Calculated properties

According to transition-state theory on HSE06-D3(BJ)//r²SCAN+rVV10, the reaction GeH3* + H* → GeH2* + H2(g) (elimination from an adsorbed fragment; the group's H leaves with the other site's H) at two bonded surface atoms (Ge-GeH3 and Ge-H) on otherwise H-terminated Si(110) (cell cross-section 1.25 nm² parallel to the surface) (remark: not checked against measurements; may be too high, as the path was followed without spin) has a log10 of the rate constant of crossing the barrier in s⁻¹ (400 °C) of -1.5, a log10 of the rate constant of crossing the barrier in s⁻¹ (600 °C) of 1.9, a log10 of the rate constant of crossing the barrier in s⁻¹ (800 °C) of 4.0 and a log10 of the rate constant of crossing the barrier in s⁻¹ (1000 °C) of 5.5.